{"formula": "scheelite-type BaMoO4", "xc": "the study of doping limits (r2SCAN, against HSE06's band edges)", "lowest Fermi level attainable by p-type doping, referenced to the VBM [eV]": 1.46}
{"formula": "SrCa4Au2O8", "sg": "I4/mmm", "xc": "the study of doping limits (r2SCAN, against HSE06's band edges)", "lowest Fermi level attainable by p-type doping, referenced to the VBM [eV]": 1.24}
{"formula": "MgHg4Te5", "sg": "I-4", "xc": "the study of doping limits (r2SCAN+rVV10, against HSE06's band edges)", "lowest Fermi level attainable by p-type doping, referenced to the VBM [eV]": -0.08, "n-type doping limit (E_CBM − E_F) [eV]": -0.28}
{"formula": "GaAl2N3", "sg": "Cmc21", "xc": "the study of doping limits (r2SCAN, against HSE06's band edges)", "lowest Fermi level attainable by p-type doping, referenced to the VBM [eV]": 0.32, "n-type doping limit (E_CBM − E_F) [eV]": -0.13, "lower of the two doping limits, each measured into the gap from its band edge [eV]": -0.13}